Calculated properties

Q: What does PBE0-D3(BJ) give for the gas-phase reaction Rh(hfac)(chd) + H2 → RhH(chd) + Hhfac (chd: 1,3-cyclohexadiene, hfac: hexafluoroacetylacetonato) (remark: not checked against measurements; the saddle lies below the separated products; oxidative addition wasn't searched)?
A: The ΔH^‡ at 298 K for one step, referenced to isolated reactants is 89.1 kJ mol⁻¹ and the single-step activation entropy from isolated reactants at T = 298 K, p = 1 bar is -104 J/(mol K).

Task: estimate the scalar-relativistic r2SCAN result for an isolated neutral Al–Sb atom pair (CM-frame energies, classical scattering off the repulsive wall of the lowest electronic state found) (remark: not checked against measurements).
Answer: momentum-transfer cross section at 100 eV 3.87 Å², momentum-transfer cross section at 300 eV 2.33 Å² and momentum-transfer cross section at 1000 eV 1.20 Å²

Q: What does r2SCAN meta-GGA give for an In atom (neighbours O at 2.18, 2.20, 2.22, 2.22, 2.25 and 2.32 Å; nearest metal Zn at 3.06 Å; 3.92 Å from the defect) at an O vacancy (charge +1; the missing O was bonded to 2 In and 2 Zn; nearest metals In at 2.1 Å, Zn at 2.4 Å, In at 2.4 Å, Zn at 2.8 Å and Zn at 3.8 Å) in amorphous-phase InGaZnO$_4$ (remark: not checked against measurements; a learned potential made the glass; it may ionize in a larger cell; this method's Ga and In couplings were 30 to 70% too small in two measured radicals; the isotropic part lacks core polarization; this form is never the stable one in HSE06)?
A: The ¹¹⁵In Fermi contact hyperfine coupling is 398 MHz, the principal value of A(¹¹⁵In) with the smallest magnitude is 395 MHz, the intermediate-magnitude principal value of the ¹¹⁵In hyperfine tensor is 395 MHz and the ¹¹⁵In A-tensor principal value (largest by absolute value) is 404 MHz.

Task: estimate the HISS result for the O-site F dopant in amorphous InGaZnO (In/Ga/Zn = 1/3/2) (on a host O site, original nearest neighbours Ga (1.86 Å), Ga (1.89 Å) and In (2.19 Å)) (remark: a learned potential made the glass; not checked against measurements; one site in one model; includes a lasting rearrangement of the glass).
Answer: transition level (+1/−1) below E$_c$ 0.09 eV